compound  space group  case  theory  remark  result
Si dangling bond (three O back bonds) near the SiO₂/Si(001) interface (model 2)  -  2.6 Å into the amorphous SiO2 from interface 1, total charge 0, reaction: Si-F + H2O → Si-OH + HF  HSE  one path at one site in one model; not checked against measurements  activation barrier in the forward direction 1.62 eV; barrier height for the reverse reaction 0.84 eV; energy difference between final and initial states, E_f − Ei 0.78 eV
the reaction CH3* → CH2* + H* on Co/Si-terminated CoSi(100) precovered with 6.8 CH3 per nm²  -  1.17 nm² cell  harmonic transition-state theory on r²SCAN+rVV10//rev-vdW-DF2  the same calculation in rev-vdW-DF2 missed its lab check on clean surfaces' barriers; the layer rearranges into a higher form than its reference, and a lower one may exist; the slab's lower magnetic state isn't used  log10 of the forward rate constant in s⁻¹ at 200 °C 9.0; log10 of the forward rate constant in s⁻¹ at 300 °C 9.7; log10 of the forward rate constant in s⁻¹ at 400 °C 10.2; log10 of the reverse rate coefficient in s⁻¹ per surface site at 300 °C, for unit coverages of the reacting species 11.6
clean (110) surface of tungsten  -  one impact of a neutral 25 eV Xe atom, normal incidence, impact line 0.87 Å from a top W atom and 0.84 Å from another W atom 2.1 Å below the top, slab at 0 K, at peak force on the projectile  r²SCAN  not checked against measurements; one trajectory, not a mean  potential energy V (zero for the slab at rest with the projectile far away) 13.38 eV
hexagonal molybdenum monocarbide (MoC)  P-6m2, no. 187  Au interstitial  r²SCAN  not checked against measurements; it pushes an atom of C off its site  E_sol(Au) vs. bulk Au 11.45 eV
hydroxylated monoclinic HfO2(-111), with 2.3 terminal OH and 2.3 bridging OH per nm²  -  surface Hf atom (bonded to 6 O, and to O of the adsorbate; 1.8 Å below the adsorbate-free surface's top heavy atom) beside the adsorbed product of the step O-SiH2(NEt2)* + H2O → O-SiH2(OH)* + HNEt2 (earlier: SiH2(NEt2)2 binds at O-H and loses NEt2 as HNEt2), coverage 0.76 per nm²  r²SCAN+rVV10  the product may have lower forms  d_min(Hf–O) 2.04 Å; Hf-O bond length (max) 2.26 Å; Hf(surface)-O(adsorbate) bond distance 2.23 Å
adsorbate-free Cu(111)  -  C atom (bonded to H, 2 C and In; one of 3 alike) of intact adsorbed InCp, areal coverage of 1.14 per square nanometer  r²SCAN ΔSCF on r²SCAN+rVV10 geometries  not checked against measurements; a charge-transfer final state, so the main line may lie higher  core-level C 1s binding-energy shift (relative to C bonded to H, 2 C and In in gaseous InCp, after adding the adsorbate-free surface's work function) -0.51 eV; final-state (screening) part of the C 1s shift (relative to C bonded to H, 2 C and In in gaseous InCp, after adding the adsorbate-free surface's work function) -1.90 eV
F at the coincidence interface between Cu(111) and bilayer graphene  -  one solute atom per 0.66 nm², matched at 12:13 surface cells, rotated by 16.1°, graphene strained by -1.5% and -1.5%  r²SCAN+rVV10  the same calculation in r2SCAN missed its lab check; an idealized interface, with no sites tried inside the graphene  Rice–Wang ΔW_sep per solute atom (solute on the graphene fracture surface, < 0 if embrittling) 2.10 eV; ΔW_sep per unit area, solute residing on the graphene fracture face 0.51 J m⁻²
wurtzite gallium mononitride  P6₃mc, no. 186  Mg substituting for Ga neighboring Ca substituting for Ga, charge -1, spin 1/2, about Cs symmetry, nucleus: N with 4 Ga at 1.93 to 1.97 Å, 2.9 Å from the atom with the most spin, mean of 2 alike  HSE  -  ¹⁴N isotropic hyperfine coupling constant 4.31 MHz; ¹⁴N anisotropic hyperfine constant b (A∥ = a + 2b) 2.69 MHz; CQ(¹⁴N) 0.22 MHz; quadrupole asymmetry parameter 0.10; local spin population from Voronoi analysis 0.047 electrons; s-projected spin magnetization within the atom's PAW sphere 0.002 electrons
NH₃-promoted hydrolytic cleavage of the Si–O bond of Si(NH₂)₃-OSiH₃ (a cluster representing silicon oxynitride) in water  -  3 added explicit waters, c(etchant) = 1 mol/L, along the associative path  ωB97M-V/SMD//B3LYP-D4  this method missed its lab check  ΔE_elec of the product complex vs. separated reactants -89.2 kJ mol⁻¹
non-crystalline In–Ga–Zn oxide with [In]:[Ga]:[Zn] = 2:1:2  -  In atom (bonded to 6 O; to 7 O without the defect; 3.52 Å from the defect) at interstitial H (charge -1; as H on metal; nearest metals Zn at 1.7 Å, Zn at 1.7 Å, In at 3.2 Å, In at 3.2 Å and Zn at 3.5 Å)  HSE06 on r²SCAN geometries  such values missed their lab check, which had only other elements; a learned potential made the glass; usually not the lowest form at this charge  C_Q (e²qQ/h) of ¹¹⁵In -204 MHz
beta-trisilicon tetranitride  P6₃/m, no. 176  Zn interstitial, direction-averaged, at a neutral defect density of 1e20 cm^-3  r²SCAN + T-matrix and Boltzmann transport  this method missed its lab check; this method makes the pure crystal's conductivity far too high; rough, as an atom is too loosely held to be harmonic  κL at 200 K 170 W m-1 K-1; κL at 400 K 88.8 W m-1 K-1; κL at 600 K 60.2 W m-1 K-1
amorphous In-Ga-Zn oxide (In:Ga:Zn = 1:3:6)  -  O atom (neighbours Ga at 1.90 Å (which has 4 O), Zn at 2.02 Å (4 O), In at 2.10 Å (5 O), Zn at 2.41 Å (5 O); 2.47 Å from the defect) at an O vacancy (charge 0; the missing O was bonded to 1 In, 1 Ga and 2 Zn; nearest metals Zn at 1.6 Å, Zn at 1.7 Å, In at 2.2 Å, Ga at 2.4 Å and Zn at 2.8 Å)  LAK with a full core hole on r²SCAN geometries  such values missed their lab check; a learned potential made the glass  shift in the O K-edge absorption threshold with respect to the same atom without the defect -0.23 eV; ΔE_centroid (O K-edge XAS, relative to the same atom without the defect) -0.16 eV